DFT results

## Ag7Co7Au6Rh6O26 (R-3), temperature: 300, grain: 50
r²SCAN+U results
κL along c at 300 K (r2SCAN+U, phonon BTE): 16.85 W m⁻¹ K⁻¹
fraction of bulk lattice thermal conductivity retained at a grain size of 50 nm (300 K, r2SCAN+U): 44 %

## Li2ZnTiO4 (Pmn21), temperature: 300
r²SCAN+U results
κL along c at 300 K (r2SCAN+U, phonon BTE): 14.20 W m⁻¹ K⁻¹
enhancement of lattice thermal conductivity by isotopic purification at 300 K (r2SCAN+U): 4.4 %

## 2H-YCuO2 (P63/mmc), temperature: 300
r²SCAN+U results
κL along c at 300 K (r2SCAN+U, phonon BTE): 28.18 W m⁻¹ K⁻¹

## Na2Ti3O7 (#11), temperature: 300
r²SCAN+U results
κL along c at 300 K (r2SCAN+U, phonon BTE): 1.40 W m⁻¹ K⁻¹

## PtTiO4 (Cmmm), temperature: 300
r²SCAN+U results
κL along c at 300 K (r2SCAN+U, phonon BTE): 48.49 W m⁻¹ K⁻¹

## NbV3O10 (#75), temperature: 300
r²SCAN+U results
κL along c at 300 K (r2SCAN+U, phonon BTE): 1.88 W m⁻¹ K⁻¹

## 2H-CuInO2 (#194), temperature: 300, grain: 50
r²SCAN+U results
κL along c at 300 K (r2SCAN+U, phonon BTE): 40.55 W m⁻¹ K⁻¹
fraction of bulk lattice thermal conductivity retained at a grain size of 50 nm (300 K, r2SCAN+U): 32 %

## Ba3Cu26O16 (#155), temperature: 300
r²SCAN+U results
κL along c at 300 K (r2SCAN+U, phonon BTE): 0.75 W m⁻¹ K⁻¹

## Cs4Cu6O5 (#190), temperature: 300
r²SCAN+U results
κL along c at 300 K (r2SCAN+U, phonon BTE): 0.43 W m⁻¹ K⁻¹

## MgMoO4 (#14), temperature: 300
r²SCAN+U results
κL along c at 300 K (r2SCAN+U, phonon BTE): 0.96 W m⁻¹ K⁻¹

## CuIrO2 (#166), temperature: 300
r²SCAN+U results
κL along c at 300 K (r2SCAN+U, phonon BTE): 48.39 W m⁻¹ K⁻¹

## SrPb3Cu8O8 (P-1), temperature: 300
r²SCAN+U results
κL along c at 300 K (r2SCAN+U, phonon BTE): 1.48 W m⁻¹ K⁻¹

## MgNiO3 (#148), temperature: 300
r²SCAN+U results
κL along c at 300 K (r2SCAN+U, phonon BTE): 18.83 W m⁻¹ K⁻¹
enhancement of lattice thermal conductivity by isotopic purification at 300 K (r2SCAN+U): 2.7 %

## orthorhombic WO2 (Pnma), temperature: 300, grain: 50
r²SCAN+U results
κL along c at 300 K (r2SCAN+U, phonon BTE): 20.62 W m⁻¹ K⁻¹
fraction of bulk lattice thermal conductivity retained at a grain size of 50 nm (300 K, r2SCAN+U): 28 %

## ZnNi(BO3)2 (R-3), temperature: 300
r²SCAN+U results
κL along c at 300 K (r2SCAN+U, phonon BTE): 10.64 W m⁻¹ K⁻¹
enhancement of lattice thermal conductivity by isotopic purification at 300 K (r2SCAN+U): 2.6 %

## Ag3Ga3W2O12 (#230), temperature: 300
r²SCAN+U results
κL along c at 300 K (r2SCAN+U, phonon BTE): 1.64 W m⁻¹ K⁻¹

## Tl2Mo4O13 (#146), temperature: 300
r²SCAN+U results
κL along c at 300 K (r2SCAN+U, phonon BTE): 0.34 W m⁻¹ K⁻¹

## Ca3WO6 (#148), temperature: 300
r²SCAN+U results
κL along c at 300 K (r2SCAN+U, phonon BTE): 6.26 W m⁻¹ K⁻¹

## BeWO4 (I41/amd), temperature: 300
r²SCAN+U results
κL along c at 300 K (r2SCAN+U, phonon BTE): 20.19 W m⁻¹ K⁻¹

## RaNiO3 (P63/mmc), temperature: 300
r²SCAN+U results
κL along c at 300 K (r2SCAN+U, phonon BTE): 57.17 W m⁻¹ K⁻¹

## Mg2W3O8 (P63mc), temperature: 300
r²SCAN+U results
κL along c at 300 K (r2SCAN+U, phonon BTE): 11.38 W m⁻¹ K⁻¹

## CsCuO (#139), temperature: 300
r²SCAN+U results
κL along c at 300 K (r2SCAN+U, phonon BTE): 1.32 W m⁻¹ K⁻¹

## BaNiO2 (#63), temperature: 300
r²SCAN+U results
κL along c at 300 K (r2SCAN+U, phonon BTE): 12.10 W m⁻¹ K⁻¹

## TaV2O6(PO4) (#85), temperature: 300
r²SCAN+U results
κL along c at 300 K (r2SCAN+U, phonon BTE): 1.71 W m⁻¹ K⁻¹

## K5Cu3O4 (#4), temperature: 300
r²SCAN+U results
κL along c at 300 K (r2SCAN+U, phonon BTE): 0.81 W m⁻¹ K⁻¹

## monoclinic La2Ti2O7, temperature: 300
r²SCAN+U results
κL along c at 300 K (r2SCAN+U, phonon BTE): 1.23 W m⁻¹ K⁻¹

## 2H delafossite CuAlO2, temperature: 300, grain: 20
r²SCAN+U results
κL along c at 300 K (r2SCAN+U, phonon BTE): 76.71 W m⁻¹ K⁻¹
measured: CuAlO2 (delafossite, R-3m): thermal conductivity = 3.5 W/(m K) (298 K, bulk material)

## orthorhombic SnWO4, temperature: 300
r²SCAN+U results
κL along c at 300 K (r2SCAN+U, phonon BTE): 1.72 W m⁻¹ K⁻¹

## YNi4In3O14 (#166), temperature: 300
r²SCAN+U results
κL along c at 300 K (r2SCAN+U, phonon BTE): 5.12 W m⁻¹ K⁻¹

## CsNi2CoO6 (#63), temperature: 300
r²SCAN+U results
κL along c at 300 K (r2SCAN+U, phonon BTE): 1.14 W m⁻¹ K⁻¹

## CoAl(BO3)2 (#148), temperature: 300
r²SCAN+U results
κL along c at 300 K (r2SCAN+U, phonon BTE): 40.85 W m⁻¹ K⁻¹

## V2SiB2O10 (#5), temperature: 300
r²SCAN+U results
κL along c at 300 K (r2SCAN+U, phonon BTE): 3.70 W m⁻¹ K⁻¹